Simulation summary

[DFT (r2SCAN)] CaIr6Al12 [No. 166]: DOS at the Fermi level (SOC included) = 0.32 per eV per atom, cohesive energy E_c including the spin-orbit interaction = 5.14 eV per atom
[DFT (r2SCAN)] Ti2Fe2CoRhAl2 [No. 115]: K_0 = 209 GPa
[r2SCAN+U] K2Fe4Cm2O11 [No. 65]: Fe 3d partial density of states at the Fermi level per eV per Fe atom = 0.097, curium 6d projected DOS at the Fermi energy per eV per curium atom = 0.012, curium 5f projected DOS at the Fermi energy per eV per curium atom = 0.26, O 2p partial density of states at the Fermi level per eV per O atom = 0.16
[hybrid DFT (HSE06)] MnZrTaO6 [No. 102]: calculated energy band gap = 2.8 eV
[DFT (r2SCAN)] Ba2Ag5Zn3 [No. 115]: formation energy per atom = -0.2 eV per atom
[r2SCAN+rVV10] C10H8Br2N2Zn [No. 15]: formation energy per atom = -0.1 eV per atom
[DFT (r2SCAN)] SrCuTaS4 [No. 11]: r2SCAN band gap without spin-orbit coupling = 2.17 eV
[r2SCAN+rVV10] AgSe6Cl2 [No. 2]: formation energy per atom = -0.2 eV per atom
[DFT (r2SCAN)] K3Sc2InO6 [No. 12]: ΔE_hull = 20 meV/atom, cohesive energy (E_coh) = 5.11 eV per atom, ρ_calc = 4.15 g/cm³
[DFT (r2SCAN)] WCo5Al4 [No. 123]: calculated energy band gap = 0.0 eV
[DFT (r2SCAN)] GaSi64 [No. 215]: G-modulus = 55.2 GPa, Young's modulus of elasticity = 139 GPa, transverse contraction ratio = 0.26, ρ_calc = 2.38 g/cm³, modulus of hydrostatic compression = 95.3 GPa, universal anisotropic index = 0.24
[DFT (r2SCAN)] LiRuGa2 [Fm-3m]: minimum Li–Ga interatomic distance = 2.60 Å, minimum Ru–Ga interatomic distance = 2.60 Å